{"compound": "alpha-Al2O3", "space_group": "R-3c", "system": "interstitial Fe, charge +3, spin 1/2, about Ci symmetry, nucleus: Al with 6 O at 1.80 to 1.97 Å and 1 Fe at 2.27 Å, 2.27 Å from the atom with the most spin, mean of 2 alike", "method": "r2SCAN on HSE06 geometries", "remark": "the isotropic part lacks core polarization", "a_iso(²⁷Al) [MHz]": -4.50, "²⁷Al anisotropic hyperfine constant b (A∥ = a + 2b) [MHz]": 1.24}
{"compound": "wurtzite AlN", "system": "vacancy–carbon complex (V_Al–C_N), charge -1, spin 1/2, about Cs symmetry, nucleus: Al with 4 N at 1.87 to 1.89 Å, 1.87 Å from the atom with the most spin, mean of 2 alike", "method": "PBEsol on HSE06 geometries", "remark": "this charge is never the stable one; the isotropic part lacks core polarization", "a_iso(²⁷Al) [MHz]": -21.9, "²⁷Al anisotropic hyperfine constant b (A∥ = a + 2b) [MHz]": 0.95}